1. Ga₂PbBr₆ (R3): optPBE-vdW hole mass (harmonic mean over directions) 1.258 m_e
2. Hf₃TiS₅Se₃, neutral V_Se (site 1 of 3) in a sheet, 36-atom cell: r2SCAN meta-GGA electron affinity 5.1 eV